Formula & System & Theory & Remark & Ionic polarization from formal charges [μC/cm²] \\
\hline
Pb-alloyed RP Sr$_{4}$Ti$_{3}$O$_{10}$ (2 Sr → Pb per 2 f.u.) & lowest arrangement found, stress-free, space group P-1, the ideal Ruddlesden-Popper cell's axes a ≤ b & r2SCAN+rVV10 & not checked against measurements; functionals disagree on whether it's polar; includes local shifts around the defects & 0.0 \\
(001)-oriented SrTiO$_{3}$/CaTiO$_{3}$ perovskite superlattice & 3 and 1 cation planes in turn, stress-free, space group Pmc21, pseudocubic axes a ≤ b & r2SCAN+rVV10 & not checked against measurements; the cell is polar, so this may be a frozen ferroelectric's response; omits the quantum motion that keeps real SrTiO3 non-polar & 9.4 \\
perovskite BaTiO3 with 1 Na for Ba and 1 Ta for Ti in 8 formula units & one quasi-random cell, stress-free, space group Cm, pseudocubic axes a ≤ b ≤ c & r2SCAN+rVV10 & not checked against measurements; the cell is polar, so this may be a frozen ferroelectric's response; includes local shifts around the defects & 21.2 \\
TiO$_{2}$ (anatase, 16 f.u.) with Ti partially replaced by 1 Y and 1 P & lowest arrangement found, stress-free, space group Pm, the ideal anatase cell's axes a ≤ b & DFT (PBEsol) & not checked against measurements; the cell is polar, so this may be a frozen ferroelectric's response; includes local shifts around the defects & 5.8 \\